the gas-phase reaction GaMe3(SMe2) → GaMe3 + Me2S
functional: a collision-limit estimate on CCSD(T)//PBE0-D3(BJ)
remark: not checked against measurements
log10 of the upper limit to the high-pressure-limit rate constant (s⁻¹) at 200 °C: 11.5
log10 of the upper limit to the high-pressure-limit rate constant (s⁻¹) at 300 °C: 12.5

gas-phase reaction MnCp(CO)2(PF3) → MnCp(CO)(PF3) + CO
functional: a collision-limit estimate on r2SCAN-D4//PBE0-D3(BJ)
remark: not checked against measurements; a ground state's spin is unsure
log10 of the upper limit to the high-pressure-limit rate constant (s⁻¹) at 200 °C: -8.3
log10 of the upper limit to the high-pressure-limit rate constant (s⁻¹) at 300 °C: -3.5
log10 of the upper limit to the high-pressure-limit rate constant (s⁻¹) at 400 °C: -0.2

gas-phase reaction GeMe3(OtBu) → GeMe2(OtBu) + Me
functional: a collision-limit estimate on CCSD(T)//PBE0-D3(BJ)
remark: not checked against measurements
log10 of the upper limit to the high-pressure-limit rate constant (s⁻¹) at 200 °C: -18.3
log10 of the upper limit to the high-pressure-limit rate constant (s⁻¹) at 300 °C: -11.8
log10 of the upper limit to the high-pressure-limit rate constant (s⁻¹) at 400 °C: -7.4

gas-phase reaction MgPh2 → MgPh + Ph
functional: a collision-limit estimate on r2SCAN-D4//PBE0-D3(BJ)
remark: not checked against measurements
log10 of the upper limit to the high-pressure-limit rate constant (s⁻¹) at 200 °C: -11.0
log10 of the upper limit to the high-pressure-limit rate constant (s⁻¹) at 300 °C: -5.8
log10 of the upper limit to the high-pressure-limit rate constant (s⁻¹) at 400 °C: -2.1

the gas-phase reaction [Mg(NMe2)2]2 → 2 Mg(NMe2)2
functional: a collision-limit estimate on ωB97M(2)//PBE0-D3(BJ)
remark: not checked against measurements
log10 of the upper limit to the high-pressure-limit rate constant (s⁻¹) at 200 °C: -8.8
log10 of the upper limit to the high-pressure-limit rate constant (s⁻¹) at 300 °C: -3.9
log10 of the upper limit to the high-pressure-limit rate constant (s⁻¹) at 400 °C: -0.5

gas-phase reaction GeMe3(OiPr) → GeMe2(OiPr) + Me
functional: a collision-limit estimate on PBE0-D3(BJ)
remark: not checked against measurements
log10 of the upper limit to the high-pressure-limit rate constant (s⁻¹) at 200 °C: -17.1
log10 of the upper limit to the high-pressure-limit rate constant (s⁻¹) at 300 °C: -10.9
log10 of the upper limit to the high-pressure-limit rate constant (s⁻¹) at 400 °C: -6.5

the gas-phase reaction Ga(OEt) → Ga + OEt
functional: a collision-limit estimate on ωB97M(2)//PBE0-D3(BJ)
remark: not checked against measurements
log10 of the upper limit to the high-pressure-limit rate constant (s⁻¹) at 200 °C: -27.7
log10 of the upper limit to the high-pressure-limit rate constant (s⁻¹) at 300 °C: -19.9
log10 of the upper limit to the high-pressure-limit rate constant (s⁻¹) at 400 °C: -14.4

gas-phase reaction SiCl2(AsH3) → SiCl2 + AsH3
functional: a collision-limit estimate on CCSD(T)//PBE0-D3(BJ)
remark: not checked against measurements; at the collision or kT/h limit
log10 of the upper limit to the high-pressure-limit rate constant (s⁻¹) at 200 °C: 13.0

gas-phase reaction [InMe2(OiPr)]2 → 2 InMe2(OiPr)
functional: a collision-limit estimate on ωB97M-V//PBE0-D3(BJ)
remark: not checked against measurements
log10 of the upper limit to the high-pressure-limit rate constant (s⁻¹) at 200 °C: -3.0
log10 of the upper limit to the high-pressure-limit rate constant (s⁻¹) at 300 °C: 1.2
log10 of the upper limit to the high-pressure-limit rate constant (s⁻¹) at 400 °C: 4.1

gas-phase reaction Os(CO)5 → Os(CO)4 + CO
functional: a collision-limit estimate on ωB97M-V//PBE0-D3(BJ)
remark: not checked against measurements; may be wrong, to judge by measurements
log10 of the upper limit to the high-pressure-limit rate constant (s⁻¹) at 200 °C: -1.6
log10 of the upper limit to the high-pressure-limit rate constant (s⁻¹) at 300 °C: 1.8
log10 of the upper limit to the high-pressure-limit rate constant (s⁻¹) at 400 °C: 4.2

gas-phase reaction Fe(C6H6)(C4H6) → Fe(C6H6) + butadiene, C4H6: butadiene
functional: a collision-limit estimate on ωB97M-V//PBE0-D3(BJ)
remark: not checked against measurements; the functionals disagree widely; spin-contaminated
log10 of the upper limit to the high-pressure-limit rate constant (s⁻¹) at 200 °C: -2.8
log10 of the upper limit to the high-pressure-limit rate constant (s⁻¹) at 300 °C: 1.2
log10 of the upper limit to the high-pressure-limit rate constant (s⁻¹) at 400 °C: 4.0

gas-phase reaction SiCl3I → SiCl3 + I
functional: a collision-limit estimate on ωB97M(2)//PBE0-D3(BJ)
remark: not checked against measurements
log10 of the upper limit to the high-pressure-limit rate constant (s⁻¹) at 200 °C: -16.7
log10 of the upper limit to the high-pressure-limit rate constant (s⁻¹) at 300 °C: -10.8
log10 of the upper limit to the high-pressure-limit rate constant (s⁻¹) at 400 °C: -6.7